Crystal & Case & Method & Remark & Transition level above valence band of In0.5Ga0.5As (+1/0) [eV] \\
\hline
interstitial H near the interface of Al2O3 on As-terminated In0.5Ga0.5As(001) & 1.3 Å into the In0.5Ga0.5As from interface 2, the lower As-terminated (001) face of In0.5Ga0.5As against Al2O3, bonded to 1 As at charge +1, bonded to 1 As at charge -1 & DFT-r2SCAN & one site in one model; one charge is only metastable; a charge may be bound only by the small cell; the same calculation in HSE06 missed its lab check & 0.58 \\